According to r2SCAN+rVV10, CsCuSe2 (Cmcm) has an E_f of -0.66 eV atom⁻¹.
At the revTPSS level, Mn2IrAg (P4/mmm) shows a maximum local magnetic moment of 3.45 Bohr magnetons, a μ_0M_s of 0.00 T, an absolute value of the spin polarization at E_F of 0.00 % and a lowest energy among non-FM spin configurations, referenced to FM of -397 meV per magnetic atom.
According to r²SCAN, AcHfN2 (R-3m) has a modulus of rigidity of 117 GPa and a Young's modulus of elasticity of 289 GPa.
According to r²SCAN, A15 triniobium germanide(100) (Pm-3n) has a work function Φ of 3.75 eV.